{"formula": "MgScS2I", "sg": "I-4m2, #119", "xc": "PET-MAD-S 1.6 (machine-learned potential)", "formation energy [eV per atom]": -1.60}
{"formula": "La2YLuO6", "sg": "Pm, #6", "xc": "PBE", "remark": "without LO-TO splitting", "highest Γ-point phonon frequency [1/cm]": 532}
{"formula": "MnBi", "sg": "P63/mmc", "case": "spins alternating (10-10) planes", "xc": "PBE", "total magnetic moment per atom [μB/atom]": 0.00, "lab value": "MnBi (low-temperature phase, P63/mmc): saturation moment per atom 1.98 μB"}
{"formula": "InAlSn4C2", "sg": "P-6m2", "xc": "PBEsol", "calculated density [g/cc]": 6.869, "mean NN distance [Å]": 2.573, "a [Å]": 3.389, "c lattice constant [Å]": 15.57, "average C-site bond length (6 nearest neighbors) [Å]": 2.390}
{"formula": "Ni2AuInSb", "sg": "P3m1, #156", "xc": "MACE-MPA-0 (machine-learned potential)", "Hill shear modulus [GPa]": 38.73, "VRH Young's modulus [GPa]": 103.5, "C11 [GPa]": 157.4, "C12 [GPa]": 95.15, "C13 [GPa]": 63.94, "C33 [GPa]": 191.1}
{"formula": "HfWO5", "sg": "I4mm, #107", "xc": "PBEsol", "computed Eg^dir [eV]": 1.269}
{"formula": "VCoNiSi3", "sg": "R3m, #160", "case": "+3.6% uniaxial strain along [0001]", "xc": "r2SCAN", "a [Å]": 3.750, "c lattice constant [Å]": 38.98, "calculated density [g/cc]": 5.305, "mean NN distance [Å]": 2.322, "minimum distance from V to its nearest neighbors [Å]": 2.304, "longest V bond length in the first coordination shell [Å]": 2.707}
{"formula": "Cu2PdSn", "sg": "P21/m, #11", "xc": "PBEsol", "mean density of states in a window of roughly ±0.2 eV centred on EF [states/eV per atom]": 0.352}
{"formula": "BiSb3Se3Te3", "sg": "R3m, #160", "case": "+1.6% uniaxial strain along [100]", "xc": "B3LYP", "computed Eg^dir [eV]": 0.896}
{"formula": "ordered Hf0.25Zr0.75O2", "sg": "Pmm2, #25", "xc": "PBE", "V/N [A^3/atom]": 11.5}
{"formula": "ordered W0.5Mo0.5Si2", "sg": "P2, #3", "xc": "PBEsol", "V/N [A^3/atom]": 13.2}
{"formula": "Cu2NBr", "sg": "P3m1", "xc": "PBE", "mean density of states in a window of roughly ±0.2 eV centred on EF [states/eV per atom]": 1.023, "average Fermi velocity [10⁵ m/s]": 2.102, "spin polarisation in the vicinity of the Fermi level [%]": -28.11, "highest spin moment of any atom [μB]": 0.204}